PET-MAD-S 1.6 (machine-learned potential) gives tetragonal intermetallic Ti3NbRu4 in P4/mmm a volume of 15.0 Å³ per atom.

DFT (PBEsol) predicts that the (001) surface of Ti2Nb in I4/mmm (8.7 Å film) has a surface energy of 1.74 J/m².